| Formula | Space group | System | Functional | ¹⁴N HFC principal value Aii (lowest in magnitude) [MHz] | Principal component of A(¹⁴N) with the second-largest magnitude [MHz] | A(¹⁴N) principal value (largest in magnitude) [MHz] | Core-polarization contribution to the ¹⁴N isotropic hyperfine coupling constant [MHz] |
|---|---|---|---|---|---|---|---|
| wurtzite AlN | P63mc | Be on Al's site next to Sc on Al's site, charge 0, spin 1/2, about C1 symmetry, nucleus: N with 4 Al at 1.89 to 1.90 Å, 2.87 Å from the atom with the most spin | HSE06 hybrid DFT | 1.30 | 1.34 | 8.99 | -2.38 |